According to HSE06 + SOC, hole carriers in K2O9Si3Zr in P6_3/m, No. 176 (remark: The holes are so heavy that they may hop rather than move in bands, which the calculation assumes) has a maximum power factor divided by relaxation time at 300 K of 14 ×10¹⁰ W/(m K² s), a maximum power factor divided by relaxation time at 600 K of 20 ×10¹⁰ W/(m K² s) and a maximum power factor divided by relaxation time at 900 K of 22 ×10¹⁰ W/(m K² s). At the r2SCAN level, wurtsalt ZnZrN2 in P3m1 shows an averaged Zn self-IFC of 129 N/m, an averaged Zr self-IFC of 280 N/m and an averaged N self-IFC of 216 N/m.